DFT results

Formula & Symmetry & System & Method & Remark & Result \\
\hline
half-Heusler MgNiBi & F-43m, #216 & r2SCAN structure & r²SCAN with spin–orbit coupling + Boltzmann transport with a constant mean free path & the same calculation in r2SCAN missed its lab check & apparent carrier density from the size of the mean Hall coefficient at 295 K 2.54 ×10²² cm⁻³; Hall mobility at 295 K per nm of mean free path 1.93 cm²/(V s) \\
a-InGaZnO$_4$ (cooling rate 3 K/ps) & - & 12 non-hydroxyl O atoms (those within 4 Å of the defect) at interstitial H (charge +1; as a hydroxyl; nearest metals In at 2.5 Å, In at 2.7 Å, In at 2.7 Å, Zn at 2.7 Å and Ga at 2.7 Å) & r²SCAN & not checked against measurements; a learned potential made the glass; without the cell's charged background, about 0.2 eV higher per unit of positive charge & mean initial-state O 1s binding-energy shift (relative to the same atoms without the defect) 0.18 eV \\
hydrogen-terminated silicon (111) with one hydrogen atom on every surface atom & - & band of the bend of SiH bonded to three Si (mixed with the symmetric Si-C stretch of CH3 bonded to Si; 9 modes per cell) at the reacting site after the step Si-H* + SiMe3(NMe2) → Si-SiMe3* + HNMe2, 1.2 nm² cell & rev-vdW-DF2 & the product may have lower forms & harmonic wavenumber (intensity-weighted mean) 612 cm-1 \\
zincblende gallium antimonide & - & substitutional P impurity at the Ga site & HSE & an unsure finite-size correction & zero phonon line (hole capture at charge 0) 0.51 eV \\
gaseous SiFBrI⁺ & - & cation of: bromofluoroiodosilyl radical & ωB97M-V//ωB97X-D3(BJ) & - & ground-state spin multiplicity 1 \\
clean (100)-oriented TiN surface & - & reaction Ru(tmm)(CO)3 → Ru(tmm)(CO)2* + CO* (Ru(tmm)(CO)3 = tricarbonyl(trimethylenemethane)ruthenium) at a full inhibitor layer of ethanol (bound by EtOH → C2H5O* + ½ H2; 6.7 per nm²), less one molecule per cell,, 1.78 nm² cell, gas at 10 Pa & transition-state theory on rev-vdW-DF2//r²SCAN+rVV10 & not checked against measurements; the product can fall back, so it assumes a further step that takes 1 s; with estimated vibrations & log10 of the net rate per site in s⁻¹, ignoring competing reactions (150 °C) -28.9; log10 of the net rate per site in s⁻¹, ignoring competing reactions (250 °C) -26.0; log10 of the net rate per site in s⁻¹, ignoring competing reactions (350 °C) -24.0 \\
gaseous TaHF3 & - & name: trifluorohydridotantalum & ωB97X-D3(BJ) & - & Ta-H distance 1.756 Å; shortest Ta-F distance (center to ligand) 1.869 Å; longest Ta-F distance (center to ligand) 1.880 Å; smallest F-Ta-F angle 104 degrees; largest F-Ta-F angle 139 degrees; smallest F-Ta-H angle 94 degrees \\
CaPdPb & P-62m & r2SCAN structure & r²SCAN with spin–orbit coupling + Boltzmann transport with a constant mean free path & the same calculation in r2SCAN missed its lab check & ordinary weak-field Hall coefficient at 295 K (negative if electron-like) (field along a) 2.35 ×10⁻¹⁰ m³/C; ordinary weak-field Hall coefficient at 295 K (negative if electron-like) (field along c) 8.27 ×10⁻¹⁰ m³/C; ordinary weak-field Hall coefficient at 295 K (negative if electron-like) (averaged over directions) 4.32 ×10⁻¹⁰ m³/C \\
baddeleyite-type hafnium oxide & - & substitutional N impurity at the O site adjacent to a substitutional N impurity at the O site, charge +2, spin 1, on the O site with 3 Hf at a mean 2.08 Å and the O site with 3 Hf at a mean 2.08 Å, about C1 symmetry, nucleus: Hf with 5 O at 2.01 to 2.16 Å and 2 N at 2.22 to 2.35 Å, 2.22 Å from the atom with the most spin & PBEsol on HSE06 geometries & the isotropic part lacks core polarization & isotropic ¹⁷⁷Hf hyperfine coupling a -9.13 MHz; axial ¹⁷⁷Hf hyperfine coupling b (A∥ = a + 2b) 4.69 MHz \\
single Co adatom at a triangular-microfacet step edge (B step) on the (111) face of Cu & - & - & transition-state theory on RPBE with r²SCAN+rVV10's prefactor & the same calculation in r2SCAN+rVV10 missed its lab check on barriers & rate per path of descending the step by a hop (25 °C) 6700 s⁻¹; rate per path of descending the step by a hop (100 °C) 350000 s⁻¹; rate per path of descending the step by a hop (250 °C) 3.2e+07 s⁻¹; rate per path of descending the step by a hop (400 °C) 3.9e+08 s⁻¹ \\
gas-phase dissociation MoCpCl(CO) → MoCpCl + CO & - & - & B2GP-PLYP-D3(BJ)//ωB97X-D3(BJ) & not checked against measurements & bond dissociation energy at 0 K 1.46 eV \\
Si(CF$_3$)Cl⁻ formation by electron attachment to gas-phase Si(CF$_3$)Cl$_2$ with loss of a neutral chlorine atom & - & - & ωB97M-V//ωB97X-D3(BJ) & not checked against measurements & thermochemical threshold energy at 0 K 1.46 eV \\